First-principles data

Hf2AlSi2 in Immm, No. 71 by r²SCAN+SOC → energy of formation -0.67 eV per atom
Ta2MoSi2 in P4/mbm, No. 127 by PBEsol → volume 15.0 Å³ per atom